crystal	space group	system	method	remark	result
Cs2Rb2TeSe	C2/c, #15	Imm2 order	r²SCAN	-	relative energy E_rel (reference: Imma ordering) 0.000 meV per atom
Zr2SeS	Ama2, #40	-	optB88-vdW	doubtful: it includes the strain energy of another functional's geometry	relative energy E_rel (reference: Imma ordering) -10.36 meV per atom
SnPtS4	Pma2, #28	-	PBEsol	-	relative energy E_rel (reference: Imma ordering) -14.22 meV per atom; harmonic average of the effective mass of holes over crystal directions 0.869 m₀
Pb2SeTe	Fd-3m, #227	-	GAM	-	relative energy E_rel (reference: Imma ordering) -9.782 meV per atom